DFT results

r²SCAN gives Sb4Si3S12 (space group P-43m) a formation energy of -0.3 eV/atom.

r²SCAN gives LuPdPb (space group P63mc, #186) a magnetic moment of 0.0 μB/atom.

r2SCAN+rVV10 predicts that Ta9W4Os3S2 (space group P4mm, #99) has a formation energy of -0.4 eV/atom.

r²SCAN predicts that MoRuGe (space group Pnma) has a calculated band gap of 0.0 eV.

r²SCAN gives Ca4Mg3In (space group Im-3m, #229) a density of 2.40 g/cm³, an energy above competing phases of 40 meV/atom, a cohesive energy of 2.21 eV/atom and a states at Fermi level of 0.66 per eV per atom.

r²SCAN predicts that SrCaCu (space group Pnma, #62) has a formation energy of -0.1 eV/atom.

DD-r2SCANH with spin-orbit coupling predicts that CuSnF3 (space group R3m, #160) has a calculated band gap of 3.7 eV.

GGA-PBE predicts that Na2B2S5 (space group C2/c, #15) has a bulk modulus of 10 GPa.

GGA-PBEsol predicts that Li4Mg3HgAs4 (space group P-43m, #215) has a density of 4.23 g/cm³.

r2SCAN+rVV10 gives diyttrium trisulfide (Y2S3) (space group Fddd, #70) a magnetic moment of 0.0 μB/atom.

r²SCAN predicts that Ca2Ni3Si8 (space group Amm2) has a volume of 16 Å³/atom.

r²SCAN gives the (010) surface of ScMgTl (space group Cmmm) a surface energy of 0.8 J/m2.

r²SCAN predicts that NdPd2Pt (space group P4/mmm, #123) has a volume of 18 Å³/atom.

HSE06+D3 predicts that Cs5(O2)F5 (space group C2/m, #12) has a calculated least direct gap of 3.70 eV, a density of 4.15 g/cm³ and an energy above competing phases of 55 meV/atom.

r²SCAN predicts that Cs2Ni2O3 (space group I4/mmm, #139) has a density of 3.57 g/cm³, an energy above competing phases of 224 meV/atom and a cohesive energy of 3.78 eV/atom.

GGA-PBE gives rhenium(VI) oxide (ReO3) (space group Cmcm, #63) a density of 6.66 g/cm³, an energy above competing phases of 192 meV/atom, a cohesive energy of 5.78 eV/atom and a states at Fermi level of 0.39 per eV per atom. Experimentally, ReO3 (Pm-3m) has a density of 7.43 g/cm³.

GGA-PBE predicts that Ho4OsBr4 (space group C2/c, #15) has a formation energy of -1.3 eV/atom.

r2SCAN+U gives AgFe2OF5 (space group Pmma, #51) a density of 4.62 g/cm³.

an independent-particle absorption spectrum (r2SCAN+rVV10, shifted to G0W0's gap) gives Si5As3H (space group C2/m, #12) (gap: G0W0, wavelength: 589, thickness: 500) a calculated height of the onset of absorption above the band gap of 0.59 eV, a refractive index at 589 nm of 3.27 and a birefringence at 589 nm of 0.355.

r2SCANh gives Ag2MnS2 (space group Cc, #9) a magnetic moment of 0.0 μB/atom.

r²SCAN predicts that Mn5PdSn2 (space group P4/mmm, #123) has a volume of 17 Å³/atom.

GGA-PBE gives Li3YAs2 (space group P-3m1, #164) a density of 4.09 g/cm³, an energy above competing phases of -10 meV/atom and a cohesive energy of 3.51 eV/atom.

r2SCAN+rVV10 gives KLiZnS2 (space group I-4m2, #119) a density of 2.91 g/cm³, an energy above competing phases of -33 meV/atom and a cohesive energy of 3.40 eV/atom.

HSE predicts that CsLa2Cl7 (space group Cmcm, #63) has a calculated least direct gap of 5.26 eV.